Task: estimate the DFT-r2SCAN result for AgFeCr4Se8 [F-43m].
Answer: electric field gradient Vzz at Ag 0.00 ×10²¹ V/m², electric field gradient Vzz at Fe 0.00 ×10²¹ V/m², electric field gradient Vzz at Cr -0.58 ×10²¹ V/m², asymmetry parameter η of the Cr EFG tensor 0.00, unsigned quadrupole coupling constant (QCC) of Cr 2.11 MHz and highest Cr NQR frequency 1.06 MHz

Task: estimate the r2SCAN+rVV10 result for CsMgBiPo3 [P21/m].
Answer: electric field gradient Vzz at Cs -3.09 ×10²¹ V/m², asymmetry parameter η of the Cs EFG tensor 0.45, unsigned quadrupole coupling constant (QCC) of Cs 0.256 MHz, highest Cs NQR frequency 0.054 MHz, electric field gradient Vzz at Mg -0.44 ×10²¹ V/m² and asymmetry parameter η of the Mg EFG tensor 0.48

Task: estimate the DFT-r2SCAN result for KNaCmNbO5 [P4/nmm].
Answer: electric field gradient Vzz at K 1.88 ×10²¹ V/m², asymmetry parameter η of the K EFG tensor 0.00, unsigned quadrupole coupling constant (QCC) of K 2.74 MHz, highest K NQR frequency 1.37 MHz, electric field gradient Vzz at Na 0.74 ×10²¹ V/m² and asymmetry parameter η of the Na EFG tensor 0.00

Q: What does r2SCAN+U give for Mn4B2S6O25 [P-3]?
A: The electric field gradient Vzz at B is -0.91 ×10²¹ V/m², the asymmetry parameter η of the B EFG tensor is 0.00, the unsigned quadrupole coupling constant (QCC) of B is 0.889 MHz, the highest B NQR frequency is 0.444 MHz, the electric field gradient Vzz at S is 2.47 ×10²¹ V/m² and the asymmetry parameter η of the S EFG tensor is 0.53.

Task: estimate the DFT-r2SCAN result for SnPd6B2 [C2/m].
Answer: electric field gradient Vzz at Sn 17.4 ×10²¹ V/m², asymmetry parameter η of the Sn EFG tensor 0.52, electric field gradient Vzz at B 0.48 ×10²¹ V/m², asymmetry parameter η of the B EFG tensor 0.13, unsigned quadrupole coupling constant (QCC) of B 0.473 MHz and highest B NQR frequency 0.237 MHz

Task: estimate the DFT-r2SCAN result for Rh6FeMg5 [Immm].
Answer: electric field gradient Vzz at Fe -0.60 ×10²¹ V/m² and asymmetry parameter η of the Fe EFG tensor 0.80

Task: estimate the DFT-r2SCAN result for uranium borocarbide [Cmcm].
Answer: electric field gradient Vzz at B -0.56 ×10²¹ V/m², asymmetry parameter η of the B EFG tensor 0.07, unsigned quadrupole coupling constant (QCC) of B 0.545 MHz, highest B NQR frequency 0.273 MHz, electric field gradient Vzz at C -0.52 ×10²¹ V/m² and asymmetry parameter η of the C EFG tensor 0.16

Task: estimate the DFT-r2SCAN result for Ca2Pt4AgSi3 [P-4m2].
Answer: electric field gradient Vzz at Ca 1.62 ×10²¹ V/m², asymmetry parameter η of the Ca EFG tensor 0.14, unsigned quadrupole coupling constant (QCC) of Ca 1.60 MHz, highest Ca NQR frequency 0.341 MHz, electric field gradient Vzz at Ag 1.46 ×10²¹ V/m² and asymmetry parameter η of the Ag EFG tensor 0.00